Calculated properties

When electrons in terbium vanadate in I4_1/amd is calculated with HSE, the absolute Seebeck coefficient S(T = 300 K) at doping level N = 1e+18 cm⁻³ is -506 μV K⁻¹, the absolute Seebeck coefficient S(T = 300 K) at doping level N = 1e+19 cm⁻³ is -310 μV K⁻¹, the absolute Seebeck coefficient S(T = 300 K) at doping level N = 1e+20 cm⁻³ is -133 μV K⁻¹ and the absolute Seebeck coefficient S(T = 300 K) at doping level N = 1e+21 cm⁻³ is -35 μV K⁻¹.
We ran r²SCAN on HfCoAs in F-43m (at T = 300 K) and found that its phonon frequency at 50% of cumulative κ_lat (grain size 100 nm) is 89 cm⁻¹ and its phonon frequency at 90% of cumulative κ_lat (grain size 100 nm) is 205 cm⁻¹.
When Ge2S3 in Pnma is calculated with HSE06 with spin–orbit coupling, the S (undoped, τ ∝ 1/DOS, 600 K) is 246 μV K⁻¹ and the S (undoped, τ ∝ 1/DOS, 900 K) is 109 μV K⁻¹.
When BiRhS in P2_13 (at T = 300 K) is calculated with r²SCAN, the force from third-order IFCs as % of that from second-order IFCs at classical thermal displacements is 14, the percent of heat-carrying phonon scattering due to four-phonon processes is 5 and the Wigner coherence term as a percentage of total κ_L is 0.00.
We ran r2SCAN and HSE06 on Ba2ErRuO6 in Fm-3m and found that its static k value is 25.
We ran r²SCAN on Zr2RuPtSb2 in I-42d and found that its high-frequency dielectric constant is 16.0, its ionic dielectric constant is 7.44, its index of refraction is 4.01, its birefringence magnitude is 0.004, its sub-gap reflectivity R is 0.361 and its electronic polarizability is 25.4 Å³ per formula unit.
When Zn2OSe in I-42d is calculated with r²SCAN, the Kurtz–Perry effective second-harmonic generation coefficient d_KP is 4.44 pm/V, the maximum second-order NLO coefficient d for co-polarized fundamental and SH waves is 6.07 pm/V and the Miller coefficient is 0.034 pm/V.
When Lu(OH)2Cl in Pnma (at T = 300 K) is calculated with r2SCAN+rVV10, the median group velocity of heat-carrying phonons along the direction of highest thermal conductivity is 2.0 km s⁻¹ and the median lifetime of phonons carrying heat along the best-conducting direction is 7.2 ps.
When BaMg2Se3 in Immm is calculated with r2SCAN+rVV10, the atomic volume is 26 A^3/atom.
When defect chalcopyrite cadmium gallium telluride is calculated with r2SCAN+rVV10 and r2SCAN, the largest squared electromechanical coupling factor for thickness-shear vibration is 0.5 %, the maximum effective transverse piezoelectric coefficient e_31,f is 0.11 C/m2 and the highest piezoelectric harvester figure of merit is 0.13 GPa.
We ran r2SCAN and r2SCAN+rVV10 on KHoS2 in R-3m and found that its high-frequency dielectric constant is 4.51, its ionic dielectric constant is 6.38, its index of refraction is 2.12, its birefringence magnitude is 0.253, its sub-gap reflectivity R is 0.129 and its electronic polarizability is 12.9 Å³ per formula unit.
When Fe2SeS3 in Pm is calculated with r²SCAN (remark: without LO-TO splitting), the maximum zone-center phonon frequency (no LO-TO splitting) is 428 cm⁻¹.
When electrons in Mg2Rh5AlB2 in P4/mbm is calculated with r2SCAN with spin–orbit coupling (remark: The undoped crystal's own electrons and holes change the coefficient by 10 μV/K or more up to 10²¹ per cm³ at 300 K, up to 10²¹ at 600 K and up to 10²¹ at 900 K, and the second set's often at heavier doping and lower temperature too. Those values, of which some even have their sign reversed, hang on the overlap, and on giving electrons and holes the same relaxation time. r2SCAN can close a real gap), the absolute Seebeck coefficient S(T = 900 K) at doping level N = 1e+18 cm⁻³ is 23 μV K⁻¹, the absolute Seebeck coefficient S(T = 900 K) at doping level N = 1e+19 cm⁻³ is 23 μV K⁻¹, the absolute Seebeck coefficient S(T = 900 K) at doping level N = 1e+20 cm⁻³ is 23 μV K⁻¹ and the absolute Seebeck coefficient S(T = 900 K) at doping level N = 1e+21 cm⁻³ is 26 μV K⁻¹.
We ran r²SCAN on Y3CuSnS7 in P6_3 (at T = 300 K) and found that its lattice thermal conductivity κ_L is 1.2 W/(m K), its isotope-pure lattice thermal conductivity (LTC) is 1.2 W/(m K), its polycrystalline lattice thermal conductivity (100 nm grain size) is 0.95 W/(m K), its thermal diffusivity α (lattice only) is 0.68 mm²/s, its constant-volume heat capacity is 1.77 MJ/(m³ K) and its heat-capacity-weighted anharmonic linewidth (% of frequency) is 2.4.
We ran HSE06 with spin–orbit coupling on holes in In3AlSb4 in P-43m and found that its absolute Seebeck coefficient S(T = 600 K) at doping level N = 1e+18 cm⁻³ is 511 μV K⁻¹, its absolute Seebeck coefficient S(T = 600 K) at doping level N = 1e+19 cm⁻³ is 317 μV K⁻¹, its absolute Seebeck coefficient S(T = 600 K) at doping level N = 1e+20 cm⁻³ is 143 μV K⁻¹ and its absolute Seebeck coefficient S(T = 600 K) at doping level N = 1e+21 cm⁻³ is 53 μV K⁻¹.
We ran r2SCAN with spin–orbit coupling on CuScTiS4 in Imma (remark: The undoped crystal's own electrons and holes change the coefficient by 10 μV/K or more up to 10²⁰ per cm³ at 300 K, up to 10²⁰ at 600 K and up to 10²⁰ at 900 K, and the second set's often at heavier doping and lower temperature too. Those values hang on the overlap, and on giving electrons and holes the same relaxation time. r2SCAN can close a real gap. HSE06 gives these bands a gap of 0.34 eV) and found that its equilibrium electron-hole pair density of the undoped crystal at 300 K is 2.3e+19 cm^-3, its equilibrium electron-hole pair density of the undoped crystal at 600 K is 6.5e+19 cm^-3 and its equilibrium electron-hole pair density of the undoped crystal at 900 K is 1.4e+20 cm^-3.
We ran HSE06 with spin–orbit coupling on YSb3S6 in P21/m and found that its σ/τ (undoped, best-conducting axis, 900 K) is 0.0012 ×10¹⁸ per Ω m s, its undoped σ/τ along the second-best conducting axis at 900 K is 0.00062 ×10¹⁸ per Ω m s and its intrinsic conductivity per relaxation time σ/τ at 900 K along the least conductive axis is 0.00025 ×10¹⁸ per Ω m s.
When holes in cubic potassium hexabromoplatinate is calculated with r2SCAN with spin–orbit coupling (remark: The undoped crystal's own electrons and holes change the coefficient by 10 μV/K or more up to 10¹⁸ per cm³ at 900 K, and the second set's often at heavier doping and lower temperature too. Those values hang on the gap, and on giving electrons and holes the same relaxation time. r2SCAN usually makes a gap too narrow. HSE06 gives these bands a gap of 1.94 eV), the (S²σ/τ)_max at T = 300 K is 21 ×10¹⁰ W/(m K² s), the (S²σ/τ)_max at T = 600 K is 40 ×10¹⁰ W/(m K² s) and the (S²σ/τ)_max at T = 900 K is 47 ×10¹⁰ W/(m K² s).
We ran r2SCAN+rVV10 on W2Te3Se in Pm (remark: without LO-TO splitting) and found that its maximum zone-center phonon frequency (no LO-TO splitting) is 281 cm⁻¹.
We ran r2SCAN+rVV10 on Mg3HgSe4 in P-43m (at T = 300 K) and found that its phonon frequency at 50% of cumulative κ_lat (grain size 100 nm) is 67 cm⁻¹ and its phonon frequency at 90% of cumulative κ_lat (grain size 100 nm) is 109 cm⁻¹.
When Ho3Cu3Sb4 in I-43d is calculated with r²SCAN, the average Ho vibrational frequency ω_av is 91 cm⁻¹, the average Cu vibrational frequency ω_av is 158 cm⁻¹ and the average Sb vibrational frequency ω_av is 127 cm⁻¹.
When Zn3SeS2 in Cc is calculated with r²SCAN (remark: signs depend on the cell's orientation), the e31 component of the piezoelectric stress tensor is 0.05 C/m2, the e32 component of the piezoelectric stress tensor is 0.05 C/m2, the e33 component of the piezoelectric stress tensor is -0.09 C/m2 and the e35 component of the piezoelectric stress tensor is 0.00 C/m2.
When Mg2PtSi in P6_3/mmc is calculated with r²SCAN, the percent a-axis strain at 1% volumetric strain is 0.24 and the % change in c per 1% change in cell volume is 0.52.
When 4H-SiC in P63mc is calculated with r²SCAN, the max. phonon frequency is 978 cm⁻¹, the zone-center wavenumber ν_LO of the highest longitudinal mode is 978 cm⁻¹, the mean vibrational frequency is 602 cm⁻¹, the Debye temperature Θ_D based on the mean phonon frequency ⟨ω⟩ is 1156 K, the max. phononic bandgap width is 109 cm⁻¹ and the vibrational zero-point energy is 112.0 meV per atom. When it is measured, the Debye temperature is 1300 K (4H, 300 K). When SiC (zincblende, F-43m) is measured, the zone-centre LO phonon is 962 cm⁻¹ (298 K).
When ZnGaAlSe4 in I-4 (at T = 600 K) is calculated with r²SCAN, the median phonon mean free path for heat conduction is 57 nm, the median speed of heat-carrying phonons is 2.2 km s⁻¹ and the thermal-conductivity-weighted median phonon lifetime is 23 ps.
When cobaltic oxide in Pbca is calculated with r2SCAN+U, the max. phonon frequency is 749 cm⁻¹, the zone-center wavenumber ν_LO of the highest longitudinal mode is 749 cm⁻¹, the mean vibrational frequency is 488 cm⁻¹, the Debye temperature Θ_D based on the mean phonon frequency ⟨ω⟩ is 936 K, the max. phononic bandgap width is 31 cm⁻¹ and the vibrational zero-point energy is 90.8 meV per atom.
We ran r²SCAN on CaPtGeO6 in P-31c and found that its root-mean-square displacement of Ca along one axis at 0 K is 0.048 Å, its root-mean-square displacement of Pt along one axis at 0 K is 0.027 Å, its root-mean-square displacement of Ge along one axis at 0 K is 0.036 Å and its root-mean-square displacement of O along one axis at 0 K is 0.055 Å.
We ran r²SCAN on La(CN2)Cl in P21/m (remark: without LO-TO splitting) and found that its maximum zone-center phonon frequency (no LO-TO splitting) is 2058 cm⁻¹.
We ran r²SCAN on Zr5Ir3 in P6_3/mcm and found that its electrical resistivity at 300 K is 120 μΩ cm.
We ran HSE06 with spin–orbit coupling on niobium iron antimonide half-Heusler and found that its S (undoped, 900 K) is -268 μV K⁻¹.
When CaGa2P2 in P6_3/mmc is calculated with r2SCAN with spin–orbit coupling (remark: The undoped crystal's own electrons and holes change the coefficient by 10 μV/K or more up to 10¹⁸ per cm³ at 600 K and up to 10¹⁹ at 900 K, and the second set's often at heavier doping and lower temperature too. Those values hang on the gap, and on giving electrons and holes the same relaxation time. r2SCAN usually makes a gap too narrow. HSE06 gives these bands a gap of 0.76 eV), the σ_aa/τ at zero doping and T = 300 K is 0.00033 ×10¹⁸ per Ω m s, the σ_aa/τ at zero doping and T = 600 K is 0.074 ×10¹⁸ per Ω m s, the σ_aa/τ at zero doping and T = 900 K is 0.56 ×10¹⁸ per Ω m s, the intrinsic σ/τ along c at 300 K is 0.00055 ×10¹⁸ per Ω m s, the intrinsic σ/τ along c at 600 K is 0.12 ×10¹⁸ per Ω m s and the intrinsic σ/τ along c at 900 K is 0.89 ×10¹⁸ per Ω m s.
When Zn2SnGeAs4 in I-4 (at 600 K) is calculated with r²SCAN, the median phonon mean free path for heat conduction is 97 nm, the median speed of heat-carrying phonons is 2.4 km s⁻¹ and the thermal-conductivity-weighted median phonon lifetime is 36 ps.